DFT results

AgCuAl2 (Pmmm), (110) surface, 10.2 Å film by LDA -> density of states within about 0.2 eV of the Fermi level 0.363 states/eV per atom
Fe2YSi2 (100) surface (I4/mmm), 7.8 Å film by PBEsol (remark: doubtful) -> density of states within about 0.2 eV of the Fermi level 1.261 states/eV per atom
MoSi (001) surface (P213), 4.9 Å film by PBE -> density of states within about 0.2 eV of the Fermi level 0.619 states/eV per atom
PdTiSi2 (010) surface (P21/m), 7.1 Å film by PBEsol -> density of states within about 0.2 eV of the Fermi level 0.650 states/eV per atom
CoAg (R-3m), (11-20) surface, 8.0 Å film by PBE -> density of states within about 0.2 eV of the Fermi level 1.102 states/eV per atom, spin polarisation near the Fermi level -68.30 %, largest spin moment on one atom 1.872 μB
CuZnAl4 (I422), (100) surface, 6.2 Å film by PBEsol -> density of states within about 0.2 eV of the Fermi level 0.266 states/eV per atom
InTlLi5 (11-20) surface (R3m), 9.1 Å film by r2SCAN (remark: doubtful) -> density of states within about 0.2 eV of the Fermi level 0.320 states/eV per atom
TiNi2Al (Fm-3m), (110) surface, 8.3 Å film by r2SCAN -> density of states within about 0.2 eV of the Fermi level 0.671 states/eV per atom
NiPdSi2 (P21) by PBEsol -> density of states within about 0.2 eV of the Fermi level 0.320 states/eV per atom
Rh, (111) film, about 11 Å thick, with Co for the outermost Rh by PBE -> density of states within about 0.2 eV of the Fermi level 1.447 states/eV per atom, spin polarisation near the Fermi level -18.73 %, largest spin moment on one atom 1.948 μB
L11 PtPd (R-3m), (11-20) surface, 8.2 Å film by PBEsol -> density of states within about 0.2 eV of the Fermi level 1.938 states/eV per atom
MnP-type NiSi (Pnma), (001) surface, 5.6 Å film by PBEsol -> density of states within about 0.2 eV of the Fermi level 0.650 states/eV per atom
Ag2Li, (001) surface slab, about 14 Å thick ({0001} on the underlying hexagonal axes), with Cd for the outermost Ag by PBE+D3(BJ) -> density of states within about 0.2 eV of the Fermi level 0.380 states/eV per atom
NiCoSi4, (100) surface slab, about 8 Å thick ({110} on the underlying cubic axes), with Pt for the outermost Co by PBE -> density of states within about 0.2 eV of the Fermi level 0.148 states/eV per atom
NbS (niobium(II) sulfide) (P-6m2), (11-20)-oriented surface, 9.8 Å film by PBEsol -> density of states within about 0.2 eV of the Fermi level 0.778 states/eV per atom
hcp Y (P63/mmc), (10-11) surface, 10.9 Å film by vdW-DF-C09 -> density of states within about 0.2 eV of the Fermi level 2.052 states/eV per atom
NbTiSi4 (110) surface (F222), 8.4 Å film by r2SCAN+rVV10 -> density of states within about 0.2 eV of the Fermi level 0.410 states/eV per atom
NbTaN (100) surface (P4/nmm), 6.2 Å film by LDA -> density of states within about 0.2 eV of the Fermi level 0.803 states/eV per atom
CsCl-type AgLi (110) surface (Pm-3m), 6.7 Å film by PW91 -> density of states within about 0.2 eV of the Fermi level 0.287 states/eV per atom
TiTa2C3 (Immm) by LDA -> density of states within about 0.2 eV of the Fermi level 0.312 states/eV per atom
TiSi2 (titanium disilicide), (001) surface slab, about 7 Å thick, with Al for the outermost Si by PBEsol -> density of states within about 0.2 eV of the Fermi level 0.825 states/eV per atom
PtPdGe2 (Pmc21), (010) surface, 12.3 Å film by PBEsol -> density of states within about 0.2 eV of the Fermi level 0.479 states/eV per atom
Pt2Si (I4/mmm) by PW91 -> density of states within about 0.2 eV of the Fermi level 0.248 states/eV per atom, mean Fermi velocity 10.63 10⁵ m/s
β-elemental tin by r2SCAN -> density of states within about 0.2 eV of the Fermi level 0.459 states/eV per atom, mean Fermi velocity 13.09 10⁵ m/s